Within r²SCAN+rVV10, a top In atom (originally bonded to 6 F) carrying 1 OiPr (the surface has 1 F fewer) on InF$_3$(01$\bar{1}$2) facet (1.17 nm² supercell) is found to have a Bader charge of the In atom of 2.19 e, a total Bader charge of the ligands of -0.57 e, an outward displacement of the In atom of 0.02 Å, a length of the In atom's shortest bond to the surface of 2.08 Å and a number of the In atom's remaining bonds to the surface of 5.